DFT results

monoclinic HfO2 (P21/c, monoclinic), (In_{Hf} + Nb_{Hf}) complex, total magnetic moment 0 μB for q = 0 and 1 μB for q = -1 by HSE06 hybrid DFT (remark: such values missed their lab check) => Franck–Condon energy EFC in final charge state 0, from the ground-state geometry of initial charge state -1 0.92 eV, Huang–Rhys factor S for relaxation in charge state 0 from the geometry of charge state -1 15, effective vibrational quantum ħΩ at charge 0 along the generalized coordinate Q between charge states 0 and -1 56 meV, Franck–Condon energy EFC in final charge state -1, from the ground-state geometry of initial charge state 0 0.93 eV, Huang–Rhys factor S for relaxation in charge state -1 from the geometry of charge state 0 15, effective vibrational quantum ħΩ at charge -1 along the generalized coordinate Q between charge states 0 and -1 55 meV
polar orthorhombic (Pca21) ZrO2 with Si on 3.12% of the cation sites and Sn on 3.12% of the cation sites, stress-free, one quasi-random Zr30SiSnO64 cell by r2SCAN meta-GGA (remark: not checked against measurements) => direction-averaged optical permittivity 4.95
hydroxylated (010) surface of β-Ga2O3 with OH densities of 5.8 nm⁻² (terminal) and 5.8 nm⁻² (bridging), O atom (in C5H7O2; bonded to C; accepting 2 H bonds from O) of reacted acetylacetone (enol) (split into C5H7O2 (on Ga) and H (on O)), coverage = 0.73/nm2 by PBEsol ΔSCF on r2SCAN+rVV10 geometries (remark: not checked against measurements; other products may be lower) => O 1s binding energy shift relative to O bonded to C in gas-phase acetylacetone -0.48 eV
2H-MoS2 (P63/mmc, hexagonal), (F_{S} + O_{S}) complex, 2H polytype, experimental lattice constants, charge state -1 by r2SCAN meta-GGA (remark: such values missed their lab check, which had only other elements) => initial-state Mo 3d core-level binding-energy shift relative to the perfect crystal, averaged over 2 atoms 1.7 Å from the defect center -0.05 eV, Mo 3d binding energy shift relative to defect-free bulk in the initial-state approximation (single atom 2.1 Å from the defect centre) -0.94 eV, initial-state S 2p core-level binding-energy shift relative to the perfect crystal, averaged over 2 atoms 3.3 Å from the defect center -0.28 eV, initial-state S 2p core-level binding-energy shift relative to the perfect crystal, averaged over 2 atoms 3.4 Å from the defect center -0.38 eV, sulfur 2p initial-state chemical shift in binding energy, referenced to the perfect lattice and averaged over the 2 atoms in the lower-valued of 2 distinct sets lying 3.5 Å from the centre of the defect -0.46 eV, average initial-state S 2p core-level shift (CLS, binding-energy scale) from pristine bulk for 2 atoms in the shell 3.5 Å from the defect center, higher in value of the shell's 2 environments -0.28 eV
the reaction HCOOH* → CHOH* + O* on Rh(111) precovered with 1.3 acac per nm², 1.57 nm² cell, acac: acetylacetonate by harmonic transition-state theory on r2SCAN+rVV10//rev-vdW-DF2 (remark: the same calculation in rev-vdW-DF2 missed its lab check on clean surfaces' barriers; the barrier may be too high, as the path starts above the reactants' lowest state; any barrier to entering the layer is left out; the slab's lower magnetic state isn't used) => log10 of the reactive sticking coefficient at 300 °C, neglecting site blocking by the layer -4.8
wurtzite GaN (P63mc), O on N's site next to interstitial H, net spin 1 μB at charge +1 and 0 μB at charge 0, in a metastable form at charge +1 by HSE06 hybrid DFT (remark: one charge is never the lowest (negative U); the pair isn't bound at some charges; such energies were too low in their lab check) => Eem for electron capture at q = +1 (vertical, if radiative) 0.84 eV, vertical optical transition energy for electron ionization at q = 0 2.99 eV, vertical emission energy for radiative capture of a hole by the defect in charge state 0 0.23 eV, optical ionization energy (vertical) for hole detrapping from charge +1 2.37 eV
amorphous multicomponent oxide with In, Ga and Zn cations in a mole ratio of 1:4:1, O atom (neighbours Ga at 1.79 Å (which has 4 O), Ga at 1.88 Å (5 O), Ga at 2.21 Å (5 O); 3.57 Å from the defect) at an O vacancy (charge +2; the missing O was bonded to 1 In, 2 Ga and 1 Zn; nearest metals In at 2.4 Å, Ga at 2.5 Å, Zn at 2.7 Å, Ga at 2.8 Å and Zn at 3.2 Å), broadening = 1 eV, energy calibrated to expt. ZnO peak by r2SCAN with a full core hole (remark: such values missed their lab check; a learned potential made the glass; includes a lasting rearrangement of the glass) => O K-edge absorption onset at a cross section of 0.25 Mb 531.92 eV, centre of gravity of the oxygen K-edge X-ray absorption spectrum over 528–548 eV 538.75 eV, O K-edge XANES peak energy (peak 1 of 3) 534.1 eV, photon energy of O K-edge absorption peak 2 of 3 538.5 eV, position of the 3rd of 3 oxygen K-edge X-ray absorption peaks 542.5 eV
W(CO)4_ads on tungsten (110) by rev-vdW-DF2 (remark: this method missed its lab check; a ligand is bound by another atom than usual) => E_f (vs. W(s), CH4(g), H2O(g), H2(g)) 3.44 eV
C (Fd-3m, cubic), (Sn_{C} + C_{i}) complex, charge +1, Cs symmetry, further mode above the host's phonon bands: the 4th highest of 4 calculated, largest on a C with 4 C as neighbours by r2SCAN meta-GGA (remark: the defect has a further local mode, which wasn't calculated) => harmonic vibrational frequency 1381 cm^-1
an extra Ti atom in amorphous W39Si23N38, relaxed from the largest voids, mean over sites by r2SCAN meta-GGA (remark: a learned potential made the glass) => net atomic charge of Ti at its resting site from Bader analysis 1.64 e, QTAIM atomic volume of Ti at the equilibrium position 9.6 Å3, on-site magnetic moment of titanium in its relaxed configuration 0 Bohr magnetons, distance from Ti to its nearest neighbor at rest 2.03 Å
the aqueous cleavage of the Zn-O bond of Zn(OH)(H2O)2-OIn(OH)2(H2O) (a cluster model of an oxide of In, Ga, Zn or Sn, such as IGZO or ITO) by H2O2 (keeping its O-O bond), 3 further explicit waters, etchant at 1 mol/L, a path on which the metal first binds the new group by r2SCAN-D4/SMD//B3LYP-D4 (remark: this method missed its lab check; includes the metal's uptake of water; the metal may hold too few waters; forms with a further bridge, which can be much lower, were left out) => product-complex free energy at 25 °C, referenced to the free reactants -15.9 kJ/mol
reaction of [Zr(OH)4(H2O)2] with C4H6O5 in water to give [Zr(C4H4O5)(OH)2(H2O)2] and 2 H2O, ligand, in any protonation state: L-malate by ωB97M-V/C-PCM//B3LYP-D4 with no outer waters (remark: not checked against measurements, and ωB97M-V/SMD's mean absolute error on binding constants is 9.3 log units) => log_10 K (25 °C) 8.5
the reaction Al(CH3CH(CH2)CH3)3* → Al(CH3CH(CH2)CH3)2* + CH3CH(CH2)CH3* on Al/Ni-terminated NiAl(110) precovered with 7.3 CO per nm², 1.64 nm² cell by rev-vdW-DF2 (remark: this method missed its lab check on clean surfaces' barriers; it may split as it lands; the barrier may be far too high, as the top wasn't joined to the reactant; no saddle, as the path falls straight to the products) => energy barrier of the proposed pathway from the adsorbed reactant 0.70 eV
β-Si3N4(0001) with NH2 and NH coverages of 6.0 and 6.0 nm⁻², band of the wag of NH2 bonded to Hf and Si (the lower in wavenumber of 2 such; one mode per cell) at the reacting site before the step N-HfCl(NH2)2* + NH3 → N-Hf(NH2)3* + HCl (earlier: HfCl4 binds at N-H and loses Cl as HCl, then NH3 replaces the grafted group's Cl with NH2, releasing HCl (twice)), supercell cross-section 1.5 nm² by GGA-PBEsol (remark: not checked against measurements) => surface-normal component of the infrared intensity per cell 5.5 km/mol
clean Ru(0001), C atom (bonded to H, 2 C and Mo; C-C 1.47 to 1.48 Å, C-Mo 2.23 Å) of intact adsorbed Mo(C6H6)2, coverage = 0.99/nm2 by RPBE ΔSCF on r2SCAN+rVV10 geometries (remark: its lab check passed, but had no case like this; partly dissociated, with a bond stretched by over 18%; at best metastable, as a reacted form is lower) => binding energy of the C 1s photoemission line (zero at the Fermi level, calibrated using one measured line) 283.71 eV
the reaction Mo(CH2CHCH2)Cp(CO)2* + H* → MoCp(CO)2* + CH3CHCH2* on Mo(111) by rev-vdW-DF2 (remark: this method missed its lab check; the saddle is only one stage's, and another may be higher; the barrier may be far too high, as the path may not begin at the reactant's lowest pose; DFT didn't follow the whole path) => reaction barrier referenced to the separately adsorbed reactants 1.30 eV